Sr5O(PO4)3 [P63/m], at 300 K by DFT-r2SCAN → frequency below which heat is carried (90%) 154 cm-1
BaAu(SeO3)2 [C2/c], 197Au Mössbauer spectrum by DFT-r2SCAN → quadrupole splitting (Au) 2.55 mm/s, field gradient Vzz (Au) 23.7 ×10²¹ V/m², field gradient's asymmetry (Au) 0.30
Bi4SnS7 [P-3m1], electrons by HSE06 + spin-orbit coupling → highest power factor over relaxation time (300 K) 2.4 ×10¹⁰ W/(m K² s), highest power factor over relaxation time (600 K) 5.1 ×10¹⁰ W/(m K² s), highest power factor over relaxation time (900 K) 8.7 ×10¹⁰ W/(m K² s)
TaRh₂Ir [P4/mmm], 193Ir Mössbauer spectroscopy by DFT-r2SCAN → quadrupole splitting (Ir) -0.91 mm/s, field gradient Vzz (Ir) -5.90 ×10²¹ V/m², field gradient's asymmetry (Ir) 0.00
Y10Ge3Si3 [P-62m] by DFT-r2SCAN → electrons outside the atoms per formula unit 0.70
VFeCoIr [Pmmm], 193Ir Mössbauer spectroscopy by DFT-r2SCAN → quadrupole splitting (Ir) -1.69 mm/s, field gradient Vzz (Ir) -11.0 ×10²¹ V/m², field gradient's asymmetry (Ir) 0.04
amorphous yttrium-oxygen (40 at.% Y and 60 at.% O), interstitial Ni, mean over sites by DFT-HSE06 (remark: this method missed its lab check; a learned potential made the glass; only 1 of 5 sites gave a value) → vertical level above valence band (charge +4 to +3) 0.85 eV, vertical level below conduction band (charge +4 to +3) 4.37 eV
benitoite-type KMgP₃O₉, C incorporated on the O sublattice, site 12l at 0.07 0.41 0.12, in the growth that favours it most by r2SCAN with HSE06 band edges → formation energy with Fermi level at valence band top (charge +3) 0.35 eV
Sr2Co(BO3)2 [C2/m], at 300 K by r2SCAN+U → lattice thermal conductivity (a) 3.5 W/(m K), lattice thermal conductivity (b) 3.7 W/(m K), lattice thermal conductivity (c) 3.3 W/(m K)
SrAl₂GeO₆ [C2/c], Ge antisite on the Al site, in the growth that favours it most by r2SCAN with HSE06 band edges (remark: further charges may be stable) → formation energy with Fermi level in mid gap -0.33 eV
La₅AuGa₄ [P4/mmm] by DFT-r2SCAN → field gradient Vzz (Au) -5.85 ×10²¹ V/m², field gradient's asymmetry (Au) 0.00, quadrupole coupling size (Au) 77.3 MHz, highest NQR line (Au) 38.7 MHz
Co₅RhPt₆ [Immm] by r2SCAN + spin-orbit coupling → magnetic anisotropy constant 7.19 MJ/m³, magnetic anisotropy energy 1.5 meV per magnetic atom, magnetic anisotropy field 19 T, magnetic hardness parameter 3.11, bound on the energy product 186 kJ/m³